Simulation summary

HSE06 hybrid DFT run on K2CaY2Te5 in R3m finished: calculated band gap = 1.31 eV
r2SCAN+rVV10 run on YNiTiS5 in Pbam finished: calculated band gap = 0.00 eV
r2SCAN+rVV10 run on Y2Mn2Te5 in C2/m finished: calculated band gap = 0.91 eV
HSE06 hybrid DFT run on Sr2Fe3O6Te in I4/mmm finished: calculated band gap = 2.34 eV
r2SCAN+rVV10 run on BiScTe3 in R3m (remark: without spin-orbit coupling) finished: calculated band gap = 1.00 eV
r2SCAN+rVV10 run on AgSiTe2 in Pc finished: calculated band gap = 1.32 eV
r2SCAN meta-GGA run on Hf2B in Cmcm finished: calculated band gap = 0.00 eV
r2SCAN+U run on Ni2IrO5 in P21/c finished: calculated band gap = 0.00 eV